Relaxed structures from a DFT study of these cases:
- an O vacancy near the interface of amorphous Al2O3 on bixbyite In2O3(001)
- an O vacancy with added N near the interface of amorphous Al2O3 on bixbyite In2O3(001)

They can include metastable forms and reference structures, such as a clean host or a free molecule. Learned potentials proposed many of the starting structures, and made any amorphous part.

A periodic cell (Al44In48NO137, charge +5), relaxed in r2SCAN:
230
Lattice="10.1571 0 0 0 10.1571 0 0 0 26.5713" pbc="T T T"
O 6.613 4.11 0.037
O 1.948 4.544 0.196
O 3.834 9.334 0.334
In 2.549 7.742 1.012
In 7.878 2.699 1.129
In 0.076 4.936 1.078
In 5.202 5.413 1.117
In 0.14 9.857 1.13
In 2.71 2.781 1.193
In 7.58 7.708 1.188
In 5.224 0.488 1.279
O 9.25 1.254 2.1
O 6.285 9.066 2.134
O 4.188 3.992 2.196
O 1.136 6.421 2.153
O 3.928 6.75 2.298
O 1.647 9.153 2.411
O 3.619 1.303 2.537
O 8.734 4.133 2.472
O 6.685 6.273 2.471
O 9.031 8.653 2.483
O 6.468 1.721 2.576
O 1.347 3.617 2.616
In 7.772 0.119 3.342
In 2.624 5.216 3.312
In 5.461 7.708 3.643
In 4.893 2.656 3.742
In 9.96 2.68 3.68
In 0.43 7.743 3.677
In 2.633 0.142 3.991
In 7.737 5.206 4.024
O 3.97 8.699 4.739
O 1.323 1.704 4.822
O 6.412 3.653 4.827
O 9.058 6.783 4.798
O 6.747 9.167 4.85
O 8.716 1.259 4.864
O 3.63 4.125 4.889
O 1.696 6.333 4.882
O 6.282 6.419 5.219
O 1.227 9.099 5.207
O 4.075 1.321 5.269
O 9.174 4.021 5.251
In 0.129 0.488 6.196
In 2.667 2.697 6.201
In 7.754 2.684 6.209
In 5.191 4.884 6.213
In 0.126 5.566 6.206
In 2.651 7.76 6.195
In 7.719 7.758 6.185
In 5.207 9.95 6.181
O 6.311 1.347 7.183
O 1.251 4.046 7.215
O 4.087 6.426 7.207
O 9.163 9.107 7.157
O 3.633 9.189 7.539
O 1.7 1.278 7.573
O 9.095 1.724 7.636
O 6.773 4.118 7.576
O 8.71 6.357 7.565
O 6.402 8.728 7.635
O 3.997 3.655 7.672
O 1.327 6.806 7.651
In 7.747 0.153 8.348
In 2.671 5.241 8.408
In 0.484 2.7 8.716
In 5.562 2.713 8.735
In 4.854 7.776 8.717
In 9.939 7.788 8.707
In 2.686 0.178 9.056
In 7.756 5.233 9.073
O 6.82 1.294 9.921
O 9.127 3.672 9.866
O 6.401 6.815 9.896
O 1.325 8.765 9.872
O 8.719 9.226 9.928
O 4.024 1.763 9.957
O 1.72 4.147 10.014
O 3.624 6.369 9.994
O 1.263 1.387 10.348
O 9.184 6.433 10.344
O 4.088 9.152 10.308
O 6.352 4.058 10.38
In 5.251 0.512 11.191
In 7.82 2.694 11.226
In 2.658 7.837 11.249
In 7.754 7.774 11.222
In 0.143 10.003 11.224
In 2.653 2.707 11.316
In 0.157 4.895 11.26
In 5.236 5.636 11.28
O 6.339 9.145 12.174
O 4.095 4.11 12.274
O 9.258 1.383 12.399
O 1.18 6.466 12.392
O 6.482 1.703 12.622
O 8.79 4.091 12.623
O 9.115 8.748 12.591
O 4.001 6.954 12.706
O 1.688 9.225 12.677
O 1.427 3.687 12.848
O 6.739 6.399 12.812
O 3.638 1.344 12.86
In 7.819 0.105 13.335
In 2.686 5.378 13.407
In 4.984 2.742 13.607
In 0.39 7.834 13.792
In 5.467 8.034 13.771
In 10.046 2.704 13.93
In 8.079 5.368 14.069
In 2.585 0.114 14.251
O 4.294 4.603 14.855
O 8.877 7.059 14.912
O 6.99 9.072 14.885
O 4.229 9.259 15.035
O 1.118 1.382 15.147
O 6.331 2.683 15.195
N 5.509 5.258 15.193
O 8.739 0.948 15.291
O 9.312 4.141 15.315
O 2.3 6.237 15.338
O 5.36 6.459 15.44
O 1.174 8.842 15.504
Al 7.217 1.382 16.023
Al 7.977 8.14 16.01
Al 0.05 0.101 16.162
O 1.667 3.873 16.33
Al 3.121 4.949 16.445
O 3.401 1.236 16.525
Al 6.249 3.856 16.563
Al 4.497 10.046 16.59
Al 0.04 4.747 16.728
Al 1.683 7.277 16.682
Al 1.886 2.107 16.807
O 6.159 0.362 17.022
O 9.163 9.019 16.992
O 4.572 3.895 17.182
O 7.5 4.926 17.198
O 0.163 6.463 17.192
O 7.005 7.579 17.375
O 7.214 2.468 17.482
O 0.635 1.042 17.59
O 2.911 6.105 17.782
O 1.493 8.398 18.1
O 4.388 8.987 18.055
O 9.822 3.96 18.347
Al 9.86 8.045 18.396
O 2.308 2.869 18.536
Al 7.369 6.16 18.498
Al 4.036 3.08 18.642
Al 8.102 3.527 18.639
Al 5.992 8.363 18.613
Al 6.54 1.092 18.675
Al 2.885 8.883 19.033
Al 0.798 0.71 19.343
O 4.955 1.721 19.338
O 8.776 6.961 19.445
Al 1.046 3.679 19.494
O 5.963 6.837 19.497
O 6.899 9.666 19.479
O 7.177 4.649 19.606
Al 3.205 5.937 19.555
O 9.788 9.503 19.631
O 2.515 0.309 19.71
O 4.214 4.428 19.741
O 7.677 2.016 19.774
O 3.238 7.611 20.128
O 0.317 2.213 20.243
O 1.774 5.091 20.388
Al 5.941 5.463 20.731
Al 8.334 9.639 20.672
Al 3.979 0.955 20.823
Al 6.599 2.493 21.12
Al 8.545 6.683 21.27
O 4.342 5.972 21.497
O 3.195 2.418 21.575
Al 3.875 4.15 21.599
O 5.676 1.125 21.729
Al 9.396 2.266 21.688
O 5.624 3.844 21.716
O 7.903 8.308 21.755
O 3.776 9.547 21.77
O 7.205 5.79 21.939
Al 3.879 7.681 21.91
O 9.09 0.529 21.958
O 9.924 5.898 22.017
O 7.911 3.046 22.121
Al 1.563 5.809 22.224
O 0.267 3.332 22.64
O 2.288 7.36 22.676
O 1.458 0.864 22.88
Al 1.935 2.697 22.94
O 2.677 4.473 22.876
Al 6.872 4.213 23.168
Al 2.918 10.059 23.199
O 5.181 7.805 23.328
Al 6.941 8.234 23.312
Al 10.114 0.004 23.384
Al 5.708 1.067 23.515
Al 9.752 4.803 23.477
O 0.03 8.496 23.911
O 6.922 9.957 23.985
O 4.072 0.854 24.12
O 6.123 2.673 24.097
O 5.917 5.333 24.205
O 0.95 5.677 24.237
O 8.275 4.586 24.288
O 7.865 7.282 24.45
Al 1.719 7.629 24.495
O 2.467 9.254 24.638
O 9.48 1.032 24.731
O 1.792 2.951 24.693
Al 4.877 6.652 24.75
Al 2.469 4.758 25.078
O 3.151 6.607 25.143
Al 7.913 0.358 25.384
Al 7.344 5.685 25.421
Al 9.362 7.745 25.401
Al 0.489 2.16 25.601
O 4.17 4.334 25.619
Al 5.409 3.054 25.685
Al 3.189 0.369 25.772
O 5.955 6.8 26.247
O 0.885 7.821 26.19
O 8.618 9.162 26.325
O 6.865 1.288 26.408
O 4.223 1.849 26.466
O 9.621 3.191 26.535
O 1.554 1.044 26.56
O 8.741 6.312 26.557

A periodic cell (Al44In48NO137, charge +5), relaxed in r2SCAN:
230
Lattice="10.1571 0 0 0 10.1571 0 0 0 26.5713" pbc="T T T"
O 6.635 4.143 0.023
O 8.763 6.328 0.023
O 2.153 4.504 0.112
O 3.897 9.336 0.334
In 0.244 4.923 1.046
In 2.591 7.77 1.04
In 0.211 9.867 1.111
In 7.972 2.744 1.166
In 2.773 2.78 1.207
In 5.307 5.466 1.223
In 5.243 0.499 1.328
In 7.727 7.763 1.287
O 9.321 1.288 2.07
O 1.22 6.435 2.14
O 6.354 9.095 2.134
O 4.266 4.01 2.181
O 4.005 6.793 2.324
O 1.717 9.186 2.42
O 8.823 4.186 2.459
O 6.78 6.325 2.481
O 9.13 8.72 2.522
O 3.671 1.331 2.552
O 6.524 1.756 2.561
O 1.412 3.658 2.583
In 2.697 5.248 3.339
In 7.84 0.18 3.369
In 10.033 2.73 3.7
In 0.518 7.776 3.704
In 5.527 7.769 3.689
In 4.961 2.693 3.769
In 2.684 0.183 4.027
In 7.825 5.246 4.052
O 4.021 8.752 4.747
O 1.388 1.755 4.821
O 6.485 3.702 4.811
O 9.12 6.836 4.791
O 6.803 9.221 4.847
O 8.785 1.324 4.857
O 3.7 4.159 4.88
O 1.762 6.379 4.878
O 9.247 4.069 5.248
O 6.353 6.464 5.21
O 1.282 9.148 5.218
O 4.133 1.367 5.272
In 0.186 0.539 6.226
In 2.725 2.742 6.232
In 7.812 2.741 6.233
In 5.256 4.94 6.232
In 0.183 5.618 6.232
In 2.708 7.811 6.224
In 7.78 7.814 6.209
In 5.26 10.007 6.215
O 6.367 1.41 7.185
O 1.307 4.09 7.203
O 4.142 6.483 7.193
O 9.209 9.162 7.16
O 3.677 9.25 7.542
O 1.747 1.326 7.573
O 9.146 1.774 7.635
O 6.833 4.175 7.557
O 8.763 6.404 7.551
O 1.373 6.858 7.644
O 6.446 8.793 7.625
O 4.059 3.715 7.658
In 7.785 0.218 8.383
In 2.722 5.292 8.419
In 0.525 2.756 8.741
In 4.895 7.845 8.74
In 9.986 7.837 8.729
In 5.61 2.773 8.758
In 2.717 0.22 9.084
In 7.807 5.289 9.083
O 6.449 6.874 9.84
O 6.841 1.356 9.948
O 4.045 1.816 9.921
O 9.154 3.714 9.874
O 1.359 8.812 9.876
O 8.764 9.283 9.92
O 1.746 4.195 9.985
O 3.664 6.436 9.968
O 1.289 1.427 10.342
O 6.399 4.124 10.339
O 9.233 6.488 10.329
O 4.115 9.21 10.328
In 5.237 0.62 11.245
In 7.782 7.844 11.214
In 2.684 2.761 11.308
In 7.82 2.767 11.267
In 0.187 4.935 11.278
In 5.274 5.692 11.261
In 2.683 7.864 11.264
In 0.168 10.058 11.252
O 6.374 9.261 12.14
O 4.145 4.138 12.17
O 9.262 1.454 12.397
O 1.248 6.478 12.378
O 8.792 4.168 12.629
O 9.144 8.809 12.6
O 6.461 1.834 12.698
O 6.775 6.529 12.662
O 4.021 6.979 12.704
O 1.698 9.249 12.671
O 3.649 1.38 12.831
O 1.399 3.699 12.797
In 7.826 0.186 13.343
In 2.753 5.337 13.415
In 4.913 2.828 13.712
In 5.479 8.11 13.696
In 0.423 7.824 13.782
In 10.036 2.777 13.957
In 7.999 5.436 14.033
In 2.564 0.168 14.22
O 3.908 4.277 14.848
O 6.976 9.111 14.843
O 8.882 7.101 14.876
O 4.208 9.316 14.975
O 1.109 1.405 15.156
O 8.73 0.948 15.273
O 9.245 4.185 15.346
N 6.069 5.502 15.273
O 2.171 6.248 15.31
O 6.343 2.715 15.377
O 5.405 6.519 15.362
O 1.138 8.859 15.52
Al 7.979 8.198 15.939
Al 7.258 1.396 16.126
Al 0.024 0.108 16.153
Al 3.055 4.888 16.332
O 1.568 3.847 16.405
Al 5.995 4.038 16.465
O 3.38 1.247 16.605
Al 4.463 10.052 16.551
Al 0.031 4.758 16.721
Al 1.61 7.262 16.677
Al 1.85 2.093 16.831
O 6.099 0.35 17.003
O 9.106 9.038 17.005
O 0.054 6.479 17.202
O 6.945 7.531 17.237
O 4.475 3.938 17.258
O 7.376 4.757 17.387
O 0.613 1.01 17.602
O 7.598 2.065 17.72
O 2.825 6.064 17.72
O 4.284 8.881 17.937
O 1.421 8.36 18.129
Al 7.423 6.236 18.336
O 9.774 4.016 18.378
Al 9.797 8.06 18.406
Al 8.08 3.512 18.514
Al 5.819 8.165 18.517
O 2.272 2.817 18.588
Al 4.011 3.003 18.648
Al 6.586 0.858 18.71
Al 2.839 8.854 18.996
Al 0.725 0.658 19.349
O 5.95 6.532 19.307
O 4.992 1.68 19.368
O 8.701 6.867 19.428
O 6.716 9.361 19.423
Al 0.984 3.632 19.483
Al 3.132 5.878 19.466
O 2.469 0.258 19.725
O 6.903 3.892 19.75
O 9.695 9.46 19.656
O 4.134 4.371 19.776
O 7.679 1.323 20.132
O 3.28 7.559 20.059
O 0.238 2.178 20.248
O 1.681 5.1 20.342
Al 5.82 5.226 20.624
Al 8.18 9.755 20.664
Al 3.927 0.919 20.83
Al 6.51 2.469 20.942
Al 8.404 6.673 21.255
O 4.299 5.92 21.5
O 3.078 2.39 21.576
Al 3.765 4.123 21.632
O 5.554 1.11 21.732
Al 9.242 2.161 21.651
O 7.806 8.303 21.745
O 5.468 3.726 21.802
O 7.083 5.671 21.826
O 3.727 9.476 21.783
Al 3.823 7.617 21.862
O 9.802 5.882 22.02
O 9.112 0.438 22.062
O 7.791 2.973 22.086
Al 1.441 5.813 22.086
O 2.213 7.304 22.645
O 0.107 3.248 22.678
O 2.49 4.487 22.841
Al 1.803 2.645 22.891
O 1.463 0.812 22.956
Al 6.749 4.059 23.097
Al 2.928 10.018 23.222
O 5.182 7.739 23.329
Al 6.924 8.241 23.322
Al 10.116 10.129 23.425
Al 5.699 1.029 23.464
Al 9.621 4.769 23.465
O 0.018 8.459 23.953
O 6.895 9.931 24.023
O 6.244 2.558 24.114
O 4.094 0.8 24.154
O 8.056 4.646 24.227
O 5.308 5.033 24.168
O 0.779 5.645 24.328
O 7.816 7.247 24.47
Al 1.667 7.59 24.487
O 1.793 2.927 24.65
Al 4.78 6.705 24.727
O 2.513 9.171 24.656
O 9.494 0.997 24.802
Al 2.378 4.722 24.919
O 4.418 4.194 25.039
O 3.084 6.513 25.097
Al 7.897 0.376 25.39
Al 9.345 7.74 25.415
Al 7.399 5.688 25.537
Al 0.517 2.15 25.594
Al 5.631 2.846 25.734
Al 3.226 0.35 25.762
O 5.896 6.669 26.143
O 0.876 7.863 26.242
O 8.579 9.162 26.342
O 6.869 1.391 26.396
O 1.608 1.046 26.548
O 4.265 1.886 26.471
O 9.665 3.251 26.483
